DFT results

DFT-HSE06 run on NiCu₂ (P3̄m1, No. 164) finished: theoretical VBM–CBM gap = 0.0 eV
r2SCAN+SOC run on Sc₅Ir₃ (P6₃/mcm, No. 193), neutral Sc_{Ir} center, calculated in a cell of 32 atoms finished: density of states within about 0.4 eV of the Fermi energy = 0.823 states/eV per atom
DFT-HSE06 run on Ta₅Mo₂(0001) slab (R3̄m, No. 166), slab thickness = 13.0 Å (remark: doubtful: it includes the strain energy of another functional's geometry) finished: surface energy per unit area = 3.6 J/m²
r2SCAN+D3(BJ) run on Al₂B₄N₅P (P1, No. 1), S_{N} center (site 2 of 3), site fraction 1/15 finished: cell length a = 4.920 angstrom, b = 4.927 angstrom, c lattice constant = 7.124 angstrom, mean distance between the dopant and its 3 nearest neighbours = 1.834 angstrom, per-atom volume change ΔV/V0 = 4.043 %
r2SCAN+D3(BJ) run on HfTa2Te6 (C2/m), sheet, 1 layer finished: work function = 4.7 eV
DFT-HSE06 run on In₃Ga₃AlSb₇ (P1, No. 1), neutral Alᵢ center, 28-atom simulation cell, with respect to the elemental phases (remark: doubtful) finished: ΔEf = 2.4 eV
DFT-PBEsol run on rock-salt strontium sulfide, neutral Hᵢ center, calculated in a cell of 32 atoms finished: total spin magnetic moment of the cell = 1 μ_B, largest single-site spin moment (m_max) = 0.413 μ_B
DFT-HSE06 run on double perovskite La₂ZnRhO₆(010) slab, slab thickness = 5.7 Å finished: theoretical VBM–CBM gap = 1.7 eV
r2SCAN+SOC run on RhPt2Zn3 (P4/mmm), (110) surface, 10.7 Å film finished: surface energy per unit area = 1.6 J/m²
DFT-r2SCAN run on HfTi₂C(100) slab (Cmmm, No. 65), slab thickness = 11.4 Å finished: mean nearest-neighbour (NN) spacing = 2.129 angstrom, geometric slab thickness excluding atomic radii = 9.464 angstrom, shortest nearest-neighbor distance = 2.074 angstrom
DFT-PBEsol run on Ga₆Al₂N₅As₃ (P1, No. 1), neutral Asᵢ center, calculated in a cell of 32 atoms finished: density of states within about 0.4 eV of the Fermi energy = 0.103 states/eV per atom
rMS-RPBEl run on NbAu₂Ag(110) slab (P4/mmm, No. 123), slab thickness = 4.1 Å finished: work function = 4.2 eV
PET-OMat-S (machine-learned potential) run on Cu2GeSSe2 (Cm), Ga substituting for Ge, 1 in 5 finished: ΔE_sub = -0.9 eV
r2SCAN+SOC run on MgAgSn (I4/mmm, No. 139) (remark: doubtful) finished: density of states within about 0.2 eV of the Fermi energy = 0.364 states/eV per atom
DFT-PBEsol run on Hf₂Nb₂CN₂(010) slab (Imm2, No. 44), slab thickness = 8.9 Å finished: surface energy per unit area = 1.9 J/m²
DFT-r2SCAN run on M-type gadolinium tantalate(110) slab (C2/c, No. 15), slab thickness = 4.8 Å finished: net spin moment = 1.2 μB per atom
DFT-PBEsol run on CrPt₄ (C2/m, No. 12), Au_{Pt} center (site 1 of 2), site fraction 1/24 finished: density of states within about 0.4 eV of the Fermi energy = 1.173 states/eV per atom, spin polarization near EF = 0.79 %, total spin magnetic moment of the cell = 0.289 μ_B, largest single-site spin moment (m_max) = 2.332 μ_B
DFT-r2SCAN run on chalcopyrite cadmium germanium phosphide (I4̄2d, No. 122), Si_{P} center, dopant: Si, 6.25% finished: theoretical largest gap near EF = 0.749 eV, theoretical HOMO-LUMO gap = 0.124 eV [measured: CdGeP2 (chalcopyrite, I-42d): band gap = 1.72 eV (300 K, direct, undoped)]
AM05 run on Ag2CuAsO4 (P1), H substituting for O (site 3 of 4), 1 in 16 finished: total spin magnetic moment of the cell = 1 μ_B, largest single-site spin moment (m_max) = 0.430 μ_B
DFT-HSE06 run on Pd2P (Fm-3m), (110) surface, 10.0 Å film finished: work function = 4.7 eV
DFT-PBEsol run on NiF3 (R-3), (11-20) surface, 9.6 Å film finished: net spin moment = 0.2 μB per atom
DFT-HSE06 run on ScLuS₃ (Pnma, No. 62) finished: theoretical VBM–CBM gap = 2.7 eV
optPBE-vdW run on ordered Cd₀.₆Zn₀.₄S₀.₄Se₀.₆(112̄0) slab (R3m, No. 160), slab thickness = 6.1 Å (remark: doubtful: it includes the strain energy of another functional's geometry) finished: surface energy per unit area = 0.4 J/m²
rev-vdW-DF2 run on At2Br (C2), sheet, 3 layers finished: electron affinity χ = 5.2 eV